DFT results

At the r2SCAN+rVV10 level, monoclinic Cu₄Ba₃Sb₄ [C2/m] shows a volume of 26 Å³ per atom.
At the r²SCAN level, rhombohedral Ti₃RhTe₆ [R3̄] shows a volume of 24 Å³ per atom.
According to r²SCAN, monoclinic Co₄Ti₂HfAs₄ [Pm] has a volume of 15 Å³ per atom.
According to r²SCAN, cubic PtCo₆Sc₁₂ [Im3̄] has a volume of 18 Å³ per atom.